According to r2SCAN, Ce-doped MgZnO2 (Pmc2₁), 6.25% Ce_Zn, 1.3×10²¹ cm⁻³ (chemically ordered alloy, periodic neutral impurities, r2SCAN lattice of the undoped host, spin-orbit coupling neglected) (remark: not checked against measurements; dopant states pin the Fermi level, so the carrier count is an estimate) has a dopant-induced VB edge shift (host-core reference) of -0.040 eV, a fraction of spectral weight preserved at the valence band edge of 89 %, a fraction of the valence band edge state on cerium of 0.1 %, a VBM spin splitting (minority − majority) of 0.000 eV, a dopant-induced CB edge shift (host-core reference) of 0.029 eV and a Bloch character retained by the conduction band edge of 90 %.
According to harmonic transition-state theory on optB88-vdW//rev-vdW-DF2, the reaction Ti(N(CH3)2)4* → Ti(N(CH3)2)3* + N(CH3)2* on Si-terminated C54-TiSi2(111) precovered with 7.7 CH3 per nm² (in-plane cell area 1.82 nm²) (remark: the same calculation in rev-vdW-DF2 missed its lab check on clean surfaces' barriers; the barrier may be too high, as the path starts above the reactants' lowest state; the surface itself rearranges; the layer rearranges into a higher form than its reference, and a lower one may exist; may be too fast, as any rise to the separated fragments isn't counted) has a log10 γ (reaction probability per gas-phase collision with the surface, no blocking by the layer, 300 °C) of -22.2.
According to r2SCAN, H interstitial in an amorphous Sn-Zn mixed oxide (Sn:Zn = 1:1 by moles of metal) (155-atom supercell, sample 4, E_F at the CBM, referenced to ½H2) (remark: a learned potential made the glass; not checked against measurements) has a formation energy at the most stable site in charge state +1 of -1.45 eV, a formation energy E_f at the most favorable site for charge -1, with the -1 state restricted to the hydride of 0.94 eV and an energy of formation at the most favourable site as a hydroxyl group with two neighbouring trapped electrons (charge -1) of 0.10 eV.
At the RPBE//rev-vdW-DF2 level, the reaction SiH3Cl* → SiH3* + Cl* on Ni/Si-terminated NiSi(111) precovered with 1.9 Me-amd per nm² (1.54 nm² cell, Me-amd: N,N'-dimethylacetamidinate) (remark: an adsorbed state may be short-lived; the saddle has no imaginary mode on a rigid slab; the layer rearranges into a higher form than its reference, and a lower one may exist; the search may have missed a lower arrangement of the layer; a lower path, on which other bonds change too, may exist; the barrier may be too low, as DFT didn't follow the whole path; getting through the layer probably has a higher barrier) shows an activation energy (E_a) relative to the adsorbed reactant state of 0.59 eV.
At the PBEsol on r2SCAN geometries level, Cd diffusion by exchange with a vacancy in AlNTi2 [P63/mmc] (occupying the Al lattice site, associated with a missing Al atom) (remark: not checked against measurements) shows a solute–vacancy binding energy (positive = attractive) of 0.04 eV.
At the HSE06 on r2SCAN geometries level, an O atom (bonded to 1 In and 2 Ga at 1.82 to 2.10 Å) in amorphous In-Ga-Zn oxide (In:Ga:Zn = 3:2:1) (defect-free, quenched sample 4) (remark: such values missed their lab check; a learned potential made the glass) shows a ¹⁷O quadrupole coupling constant (C_Q) of 4.94 MHz.
According to RPBE, Ge at the (11-21)[1-100] symmetric tilt grain boundary in hcp Ru (one solute atom per 0.84 nm²) (remark: the same calculation in r2SCAN missed its lab check) has an E_seg at the most favorable segregation site, relative to a substitutional site in bulk Ru (negative if bound) of -0.67 eV.
At the r2SCAN level, Y migration by the vacancy mechanism in Re [P63/mmc] (on Re's site, paired with a vacancy of Re) (remark: not checked against measurements; may not be converged with the cell's size) shows a solute–vacancy binding energy (positive = attractive) of 1.31 eV.
According to r2SCAN, S on N's site next to Sn on Ga's site in wurtzite GaN [P63mc] (net spin 0 μB at charge +2 and 1 μB at charge +1, in a metastable form at charge +2) (remark: the pair isn't bound at some charges; from an extrapolated curve; such values missed their lab check) has a ΔE_rel at q = +1, initial geometry q = +2 of 0.68 eV and a Huang-Rhys parameter for charge state +1, from the relaxed geometry of charge state +2 of 26.
At the r2SCAN+rVV10 level, polar orthorhombic Pca2₁ Hf0.5Zr0.5O2 with a proton bound to O at the 180° domain wall on (110) (tetragonal pattern inverted, polar layers in registry, alternating cation planes along c, charge state +1, defect at fractional (0.25, 0.75, 0.25) of the non-polar parent, O site with 3-fold coordination, 74 Å² of wall area per defect) shows a shortest bond length of H at its most favourable position at the domain wall of 0.98 Å, a Bader charge of H at its most stable site at the domain wall of 0.59 e, a minimum bond length at H in the domain where the defect is lowest in energy of 0.97 Å and a Bader charge of H in its preferred domain of 0.57 e.
At the r2SCAN+rVV10 level, β-Si3N4(0001) terminated by 6.0 OH and 6.0 NH per nm², after substitution of 4.0 OH per nm² by Br (surface area of 1.50 nm² per cell) (remark: from a provisional projection; the starting surface has a lower form) shows a pre-modification mean ICOHP of the back bonds to N that survive, at surface Si that becomes bonded to 1 added Br of -8.18 eV and a back-bond strength as mean ICOHP after modification, intact Si–N bonds of surface Si bonded to 1 added Br of -8.15 eV.
At the r2SCAN level, an O atom (bonded to 1 In and 2 Ga; 3.73 Å from the defect) at an O vacancy (charge 0; the missing O was bonded to 1 In and 2 Ga; nearest metals In at 1.5 Å, Ga at 1.8 Å, Ga at 2.5 Å, Ga at 3.0 Å and Ga at 3.6 Å) in a-InGaO (In:Ga = 1:1) (remark: such values missed their lab check; a learned potential made the glass) shows a ¹⁷O quadrupole coupling constant (C_Q) of 4.52 MHz and an EFG tensor asymmetry of 0.40.
At the HSE06 on r2SCAN geometries level, an O atom (bonded to 3 In; 3.70 Å from the defect) at interstitial H (charge +1; as a hydroxyl; nearest metals In at 2.6 Å, In at 2.6 Å, In at 2.6 Å, In at 2.7 Å and In at 2.8 Å) in amorphous In2O3 (remark: such values missed their lab check; a learned potential made the glass) shows a ¹⁷O quadrupole coupling constant (C_Q) of 4.98 MHz.
At the r2SCAN level, Al-doped MgZnO2 (Pmc2₁), 6.25% Al_Mg, 1.3×10²¹ cm⁻³ (long-range-ordered alloy, regularly spaced neutral dopants, constrained to the pristine r2SCAN cell) (remark: the same calculation in HSE06 missed its lab check) shows a [m_opt(SOC) − m_opt(no SOC)]/m_opt(no SOC) for the rigid-band pristine host with the same number of electrons of 0.0 %.
At the harmonic transition-state theory on RPBE//rev-vdW-DF2 level, SiH2I2(ad) → SiHI2(ad) + H(ad) on RuSi(110) (CsCl prototype, Ru/Si-terminated) with PF3 precoverage 3.1 nm⁻² (in-plane cell area 0.97 nm²) shows a lg(k_rev/s⁻¹) at 300 °C, site-normalised, unit coverages of 4.4 and a log10 γ (reaction probability per gas-phase collision with the surface, no blocking by the layer, 300 °C) of -13.5.
At the r2SCAN+rVV10//rev-vdW-DF2 level, the reaction CH3OH* + O* → CH3O* + OH* on Mo(110) precovered with 6.2 O per nm² (1.12 nm² cell) (remark: the same calculation in rev-vdW-DF2 missed its lab check on clean surfaces' barriers) shows an energy barrier measured from the isolated adsorbed reactants of 0.41 eV, an activation barrier for the back reaction starting from separately adsorbed products of 1.03 eV and a difference in gas-referenced transition-state energy between the covered and clean surfaces (covered − clean) of 0.49 eV.
At the PBEsol molecular dynamics level, one impact of a neutral 25 eV He atom on initially bare Si(100), with buckled dimers (p(2×2)), after adding 13.5 F per nm² (incident along the normal, aimed at a point 0.1 Å from the highest Si atom, on a line that passes 1.30 Å from F 0.8 Å above the top and 1.50 Å from F 0.6 Å above the top, slab at 0 K) (remark: not checked against measurements; the pseudopotentials make the closest collision's repulsion too low; one trajectory, not a mean) shows a substrate broken-bond count (final state) of 0.00.
According to r2SCAN+rVV10//rev-vdW-DF2, Co(Me-amd)2 adsorbed on Co/Si-terminated CoSi(100) precovered with 2.6 N(CH3)2 per nm² (1.56 nm² cell, Me-amd: N,N'-dimethylacetamidinate) (remark: the same calculation in rev-vdW-DF2 missed its lab check on clean surfaces; the energy of spin polarization is rev-vdW-DF2's; the slab's lower magnetic state isn't used; may be bound too weakly, as this method favours another spin) has an E_ads (negative if bound) of -2.76 eV and a ΔΔE_ads vs. clean surface (positive = weaker binding) of 2.22 eV.
According to RPBE ΔSCF on r2SCAN+rVV10 geometries, a surface Cu atom (bonded to 8 Cu, and to C of the adsorbate; 0.1 Å above the adsorbate-free surface's top heavy atom; one of 2 alike) beside the adsorbed product of the step AlMe3 → AlMe2* + Me* on clean Cu(100) (adsorbed at a surface density of 0.99 × 10¹⁴ per cm²) (remark: its lab check passed, but had no case like this; the product may have lower forms) has a Cu 2p3/2 core-level binding energy relative to E_F (calibrated against one experimental peak) of 932.56 eV and a Cu 2p3/2 CLS relative to the substrate component of -0.25 eV.
At the r2SCAN level, a substitutional Cl impurity at the C site (Cl_C) in 4H-carborundum (4H, q = +1, C site (4 × Si at 1.88–1.90 Å)) (remark: such values missed their lab check; the ground state's spin is unsure; the frozen core may make Si's shifts 10 to 20% too large) shows a Si 2p binding energy shift relative to defect-free bulk in the initial-state approximation (single atom 2.2 Å from the defect centre) of 1.38 eV, an initial-state ΔE_B(Si 2p), defective minus perfect crystal, for a single atom 2.3 Å from the defect centre (lower signed value of 2 site types there) of 1.27 eV, an initial-state Si 2p core-level binding energy shift relative to the pristine crystal for an atom 2.3 Å from the defect center (higher value of 2 inequivalent site types at that distance) of 1.33 eV and a Si 2p binding energy shift relative to defect-free bulk in the initial-state approximation (single atom 2.6 Å from the defect centre) of -0.34 eV.
According to PBEsol on r2SCAN+rVV10 geometries, an unsupported 6-cation-layer ZrO2 (101) slab cleaved from the tetragonal P42/nmc phase (indexed with a = 3.6 Å, b = 3.6 Å, c = 5.2 Å, coverage of 2 H2O per 45 Å² on each surface) (remark: not checked against measurements; sensitive to the arrangement of H) has a vacuum-level difference ΔE_vac between the two sides (absolute value) of 0.00 eV.
According to RPBE//rev-vdW-DF2, a SiClCH3 surface species on tetragonal MoSi2(110) with Mo and Si in the outermost layer (remark: the same calculation in rev-vdW-DF2 missed its lab check) has an E_form using CH4, SiH4, HCl and H2 gases as references of -0.78 eV.
According to r2SCAN+rVV10, vacancy-compensated Gd-doped Pca2₁ Hf0.75Zr0.25O2, Gd on 12.5% of cation sites and vacancies on 3.12% of O sites (unstressed, disorder represented by a single Hf21Zr7Gd4O62 quasirandom cell) has a mean net Bader charge of Gd of 2.21 e, a mean net Bader charge of Hf of 2.72 e, a mean net Bader charge of Zr of 2.68 e and a mean net Bader charge of O of -1.37 e.
According to LAK on r2SCAN geometries, a Ga atom (bonded to 4 O; 3.64 Å from the defect) at interstitial H (charge +1; as a hydroxyl; nearest metals Ga at 2.4 Å, Zn at 2.5 Å, Ga at 2.6 Å, Ga at 3.0 Å and Ga at 3.1 Å) in a-GaZnO (Ga:Zn = 2:1) (remark: such values missed their lab check; a learned potential made the glass) has a nuclear quadrupole coupling constant C_Q of ⁷¹Ga of 7.6 MHz.